clean α-Al2O3(0001) surface, surface Al atom (bonded to 3 O, and to O of the adsorbate; 0.3 Å above the adsorbate-free surface's top heavy atom) beside intact adsorbed MeOH, coverage 0.73 per nm²
functional: HSE06 ΔSCF on r²SCAN+rVV10 geometries
remark: its calibration, in a metal, may not carry over
binding energy E_b of the aluminum 2p3/2 level with respect to the vacuum level of the surface without adsorbates (calibrated to one measured line): 78.57 eV

SiO2 (amorphous, 4.1 surface OH per nm²), Al atom (in AlCl2; bonded to 2 Cl, and to 2 O of the surface) of the adsorbed product of the step O-H* + AlCl3 → O-AlCl2* + HCl, coverage 0.69 per nm²
functional: HSE06 ΔSCF on r²SCAN+rVV10 geometries
remark: its lab check passed, but had no case like this; one small patch, and a learned potential made the glass; the surface is metastable, as it has a lower form; its calibration, in a metal, may not carry over; the product may have lower forms
binding energy E_b of the aluminum 2p3/2 level with respect to the vacuum level of the surface without adsorbates (calibrated to one measured line): 80.80 eV

bare RuAl(110) surface, surface Al atom (bonded to 6 Ru and 3 Al, and to O of the adsorbate; 0.1 Å above the adsorbate-free surface's top heavy atom) beside intact adsorbed SO2, coverage 1.00 per nm²
functional: r²SCAN ΔSCF on r²SCAN+rVV10 geometries
remark: its lab check passed, but had no case like this; its calibration, in a metal, may not carry over
Al 2p3/2 binding energy (referenced to the Fermi level, calibrated to one measured line): 72.31 eV

Al(111) (clean surface), surface Al atom (bonded to 9 Al, and to C of the adsorbate; level with the adsorbate-free surface's top heavy atom) beside the adsorbed product of the step Ru(dmbd)(CO)3 → Ru(dmbd)(CO)2* + CO* (dmbd = 2,3-dimethylbutadiene), coverage 0.91 per nm²
functional: r²SCAN ΔSCF on r²SCAN+rVV10 geometries
remark: its lab check passed, but had no case like this; the product may have lower forms
Al 2p3/2 binding energy (referenced to the Fermi level, calibrated to one measured line): 72.92 eV
Al 2p3/2 BE shift from the substrate signal: 0.27 eV
initial-state contribution to the Al 2p3/2 core-level shift relative to the substrate peak: 0.16 eV
Al 2p3/2 final-state shift vs. the substrate line: 0.11 eV

bare NiAl(110) surface, surface Al atom (bonded to 6 Ni and 4 Al, and to F of the adsorbate; 0.1 Å above the adsorbate-free surface's top heavy atom; Al-Ni 2.46 to 2.65 Å, Al-Al 2.75 to 2.99 Å, Al-adsorbate F 1.87 Å; one of 2 alike) beside reacted SF6 (split into F3S (on Ni) and 3 × F (on Al)), coverage 1.08 per nm²
functional: r²SCAN ΔSCF on r²SCAN+rVV10 geometries
remark: its lab check passed, but had no case like this; its calibration, in a metal, may not carry over; other products may be lower
Al 2p3/2 binding energy (referenced to the Fermi level, calibrated to one measured line): 72.90 eV

bare AlN(10-10) surface, surface Al atom (bonded to 3 N, and to O of the adsorbate; 0.1 Å above the adsorbate-free surface's top heavy atom; one of 2 alike) beside reacted H2O2 (split into O2 (on Al) and 2 × H (on N)), coverage 1.08 per nm²
functional: PBEsol ΔSCF on r²SCAN+rVV10 geometries
remark: its lab check passed, but had no case like this; its calibration, in a metal, may not carry over; other products may be lower
binding energy E_b of the aluminum 2p3/2 level with respect to the vacuum level of the surface without adsorbates (calibrated to one measured line): 77.72 eV